Q: What does rev-vdW-DF2 give for an ordered monolayer of the phosphonic acid C18H39O3P (R-PO(OH)2 → RPO3* + H2, R = octadecyl) on bare Cu(111) substrate (3.64 molecules per nm², 1 per cell) (remark: this kind of calculation missed its lab check; such changes were mostly too negative)?
A: The WF shift vs. uncoated substrate is -0.79 eV.

Q: What does r²SCAN+rVV10 on rev-vdW-DF2 geometries give for an ordered monolayer of the phosphonic acid C18H39O3P (R-PO(OH)2 → RPO3H* + H*, R = octadecyl, H* on a surface anion) on bare (001)-oriented monoclinic HfO$_{2}$ surface (2.53 molecules per nm², 2 per cell) (remark: this kind of calculation missed its lab check; such changes were mostly too negative; protons moved, so the layer isn't quite the equation's product; includes a rearrangement of the surface)?
A: The work function shift ΔΦ on coating (vacuum-level step, excluding band bending) is -1.17 eV.

Task: estimate the BEEF-vdW on rev-vdW-DF2 geometries result for an ordered monolayer of the sulfonic acid C6H6O3S (R-SO3H → RSO3* + H*, R = phenyl, H* on a surface anion) on pristine Cu$_{2}$O(111) (4.84 molecules per nm², 3 per cell) (remark: this kind of calculation missed its lab check; such changes were mostly too negative; a non-stoichiometric surface may be more stable; not every molecule is bonded to the surface; protons moved, so the layer isn't quite the equation's product; includes a rearrangement of the surface).
Answer: work function shift ΔΦ on coating (vacuum-level step, excluding band bending) -1.97 eV

Task: estimate the optB88-vdW on rev-vdW-DF2 geometries result for an ordered monolayer of the sulfonic acid C10H5F17O3S (R-SO3H → RSO3* + H*, R = 1H,1H,2H,2H-perfluorodecyl, H* on a surface anion) on clean (0001) facet of α-phase Al$_{2}$O$_{3}$ (2.56 molecules per nm², 1 per cell) (remark: this kind of calculation missed its lab check; such changes were mostly too negative).
Answer: work function shift ΔΦ on coating (vacuum-level step, excluding band bending) 0.24 eV